We ran SCAN on CdPb3Te4 (space group Pmm2) and found that its volume is 33.5 Å³/atom. We ran rVV10 on triclinic InBr2I (space group P-1) (under 2 GPa pressure) (remark: doubtful: it relaxed to a cell whose proportions differ from the given one's by over 8%) and found that its volume is 32.5 Å³/atom.